transition-state theory on rev-vdW-DF2//r²SCAN+rVV10 gives the reaction [C2H3O2]* + Ru(cymene)(chd) → [C2H3O2]Ru(cymene)* + chd (Ru(cymene)(chd) = (1,3-cyclohexadiene)(p-cymene)ruthenium) at a full inhibitor layer of acetic acid (bound by AcOH + OH* → C2H3O2* + H2O; 3.4 per nm²) on a-SiO2 (4.1 OH/nm²) (1.45 nm² cell, gas at 10 Pa) (remark: not checked against measurements; from a constrained structure, not a true saddle; one patch of a glass that a learned potential made; the products lie above the transition state; the slab has a lower form; with estimated vibrations) a log10(r_net / s⁻¹) per site at 150 °C, competing reactions neglected of -29.9, a log10(r_net / s⁻¹) per site at 250 °C, competing reactions neglected of -24.4 and a log10(r_net / s⁻¹) per site at 350 °C, competing reactions neglected of -20.8.